Simulation summary

Task: estimate the DFT (PBEsol) result for NaLiMgGeO4 in C2/m (2 + 2 superlattice).
Answer: mean distance from Li to its 6 nearest neighbours 2.256 Å and mean distance from Na to its 6 nearest neighbours 2.315 Å